Calculations on NiCuZnAl (P4mm) with BLYP yield a density of states within about 0.4 eV of the Fermi energy of 0.336 states/eV per atom.